According to PET-MAD-S 1.6 (machine-learned potential), Zn8SO7 (P3m1) has a ZnO–ZnS mixing energy (P63mc endmembers as reference) of 50.83 meV/atom.